r²SCAN, on the structure from HSEsol predicts that lead gallium sulfide (PbGa4S4) [Pa-3, cubic] has a high-frequency dielectric constant calculated with r2SCAN of 8.09.